r²SCAN+rVV10 predicts that Ba3Nb2O7 (I4/mmm) has a ρ_calc of 6.55 g/cc, a decomposition energy ΔE_d (compound minus competing phases) of -4 meV per atom, a cohesive energy per atom of 6.46 eV/atom and a DOS at E_F of 0.22 per eV per atom.

r²SCAN+U gives VBa₃O₅ (I4/mcm, #140) a ρ_calc of 5.74 g/cc and a decomposition energy ΔE_d (compound minus competing phases) of -7 meV per atom.

r²SCAN predicts that Magnéli phase V₅O₉ has a ρ_calc of 4.74 g/cc, a decomposition energy ΔE_d (compound minus competing phases) of -1 meV per atom, a cohesive energy per atom of 6.16 eV/atom and a DOS at E_F of 0.27 per eV per atom.

r²SCAN+rVV10 gives SbSi₃Te₆ (P2₁/m, #11) a ρ_calc of 5.66 g/cc, a decomposition energy ΔE_d (compound minus competing phases) of 187 meV per atom, a cohesive energy per atom of 3.16 eV/atom and a DOS at E_F of 0.36 per eV per atom.

r²SCAN+rVV10 gives CoW₂B₂ (Immm, #71) a ρ_calc of 14.74 g/cc, a decomposition energy ΔE_d (compound minus competing phases) of -17 meV per atom, a cohesive energy per atom of 7.29 eV/atom and a DOS at E_F of 0.47 per eV per atom.

r²SCAN gives Sn₃Cd₂Ba₃ (Cmcm, #63) a ρ_calc of 6.07 g/cc, a decomposition energy ΔE_d (compound minus competing phases) of 19 meV per atom, a cohesive energy per atom of 2.93 eV/atom and a DOS at E_F of 0.03 per eV per atom.

r²SCAN+U gives Ni₅Li₃O₁₀ (P1, #1) a ρ_calc of 4.76 g/cc and a decomposition energy ΔE_d (compound minus competing phases) of 40 meV per atom.

r²SCAN+rVV10 predicts that TcThGe₂ (Pnma, #62) has a ρ_calc of 9.85 g/cc, a decomposition energy ΔE_d (compound minus competing phases) of 38 meV per atom, a cohesive energy per atom of 5.87 eV/atom and a DOS at E_F of 0.71 per eV per atom.

r²SCAN gives CrLa₃₁ (Pm3̄m, #221) a ρ_calc of 6.07 g/cc, a cohesive energy per atom of 3.89 eV/atom and a DOS at E_F of 1.13 per eV per atom.

r²SCAN gives IrHf₂ (Pnma, #62) (ISPIN = 1) a ρ_calc of 15.27 g/cc, a cohesive energy per atom of 7.43 eV/atom and a DOS at E_F of 0.626 per eV per atom.

GGA-PBEsol gives FeB₂ (Pnma, #62) a ρ_calc of 6.10 g/cc.

r²SCAN gives TiHf₃Pb₄O₁₂ (Pm, #6) a ρ_calc of 9.55 g/cc, a decomposition energy ΔE_d (compound minus competing phases) of 20 meV per atom and a cohesive energy per atom of 6.16 eV/atom.

In experiments on WSi2 (I4/mmm), the density is 9.87 g/cm³ (tetragonal, theoretical density). r²SCAN+rVV10 gives tetragonal WSi₂ (I4/mmm, #139) a ρ_calc of 9.95 g/cc, a decomposition energy ΔE_d (compound minus competing phases) of -109 meV per atom, a cohesive energy per atom of 6.34 eV/atom and a DOS at E_F of 0.06 per eV per atom.

In the lab, TiTe2 (P-3m1) shows a density of 6.24 g/cm³. r²SCAN+D4 predicts that 1T-TiTe₂ has a ρ_calc of 6.06 g/cc, a decomposition energy ΔE_d (compound minus competing phases) of -35 meV per atom and a DOS at E_F of 0.41 per eV per atom.

r²SCAN predicts that AlZrHf₂ (P6₃/mmc, #194) has a ρ_calc of 9.22 g/cc, a decomposition energy ΔE_d (compound minus competing phases) of 220 meV per atom, a cohesive energy per atom of 5.57 eV/atom and a DOS at E_F of 1.04 per eV per atom.

When Ag2O (Pn-3m) is measured, the density is 7.14 g/cm³ (cubic, 289.65 K) and the cohesive energy is 2.92 eV per atom (heats of formation). r²SCAN gives cubic Ag2O (Pn-3m) a ρ_calc of 7.15 g/cc, a decomposition energy ΔE_d (compound minus competing phases) of -12 meV per atom and a cohesive energy per atom of 3.00 eV/atom.

r²SCAN predicts that AlPt₄Ca₂Si₃ (P4̄m2, #115) has a ρ_calc of 9.18 g/cc, a decomposition energy ΔE_d (compound minus competing phases) of -5 meV per atom, a cohesive energy per atom of 5.50 eV/atom and a DOS at E_F of 0.51 per eV per atom.

r²SCAN+U+rVV10 predicts that Mo₇TeBr₁₆Cl₈ (Cm, #8) has a ρ_calc of 4.24 g/cc and a decomposition energy ΔE_d (compound minus competing phases) of 86 meV per atom.

GGA-PBEsol gives CuPr₃Si₃ (Imm2, #44) a ρ_calc of 6.08 g/cc, a decomposition energy ΔE_d (compound minus competing phases) of 17 meV per atom and a DOS at E_F of 0.89 per eV per atom.

r²SCAN predicts that ZrPd (Cmcm) has a ρ_calc of 8.63 g/cc, a decomposition energy ΔE_d (compound minus competing phases) of -20 meV per atom, a cohesive energy per atom of 5.58 eV/atom and a DOS at E_F of 0.51 per eV per atom.

As measured, MnK2F6 (Fm-3m) has a density of 2.891 g/cm³ (cubic, K2PtCl6 type, X-ray diffraction). r²SCAN+U predicts that MnK₂F₆ (Fm3̄m, #225) has a ρ_calc of 3.06 g/cc and a decomposition energy ΔE_d (compound minus competing phases) of 5 meV per atom.

r²SCAN predicts that NiIrSi (F-43m) has a ρ_calc of 11.49 g/cc, a decomposition energy ΔE_d (compound minus competing phases) of -10 meV per atom, a cohesive energy per atom of 6.06 eV/atom and a DOS at E_F of 0.39 per eV per atom.

r²SCAN gives InCu₂BS₄ (I4̄, #82) a ρ_calc of 4.54 g/cc, a decomposition energy ΔE_d (compound minus competing phases) of 27 meV per atom and a cohesive energy per atom of 4.03 eV/atom.

r²SCAN gives Al₅FeMn₄ (P4/m, #83) a ρ_calc of 4.98 g/cc, a decomposition energy ΔE_d (compound minus competing phases) of 0 meV per atom, a cohesive energy per atom of 3.87 eV/atom and a DOS at E_F of 0.45 per eV per atom.

r²SCAN gives ScRuIn (I4mm) a ρ_calc of 7.99 g/cc, a decomposition energy ΔE_d (compound minus competing phases) of -10 meV per atom and a cohesive energy per atom of 4.75 eV/atom.

r²SCAN gives RhSm₂Ge₃ (Fmmm, #69) a ρ_calc of 8.11 g/cc, a decomposition energy ΔE_d (compound minus competing phases) of -1 meV per atom and a DOS at E_F of 0.27 per eV per atom.

r²SCAN gives AlU₂ (P6/mmm, #191) a ρ_calc of 15.19 g/cc, a decomposition energy ΔE_d (compound minus competing phases) of 21 meV per atom, a cohesive energy per atom of 4.96 eV/atom and a DOS at E_F of 1.43 per eV per atom.

r²SCAN predicts that MoGdC₂ (Pnma, #62) has a ρ_calc of 8.68 g/cc, a decomposition energy ΔE_d (compound minus competing phases) of 31 meV per atom, a cohesive energy per atom of 6.52 eV/atom and a DOS at E_F of 0.32 per eV per atom.

r²SCAN predicts that Zr₁₆Hf₁₆MgN₃₂ (R3m, #160) (ISPIN = 1) has a ρ_calc of 10.16 g/cc, a cohesive energy per atom of 7.08 eV/atom and a DOS at E_F of 0.30 per eV per atom.

r²SCAN predicts that Ti₃Hf₂N₄ (P3̄m1, #164) has a ρ_calc of 8.96 g/cc, a decomposition energy ΔE_d (compound minus competing phases) of 64 meV per atom, a cohesive energy per atom of 6.86 eV/atom and a DOS at E_F of 0.38 per eV per atom.

B3LYP predicts that Zn₁₆CuMg₇As₁₆ (C2/m, #12) has a ρ_calc of 5.14 g/cc and a decomposition energy ΔE_d (compound minus competing phases) of 77 meV per atom.

r²SCAN gives PdMg₂Sc₂ (I4/mmm, #139) a ρ_calc of 3.85 g/cc, a decomposition energy ΔE_d (compound minus competing phases) of 22 meV per atom, a cohesive energy per atom of 3.50 eV/atom and a DOS at E_F of 0.46 per eV per atom.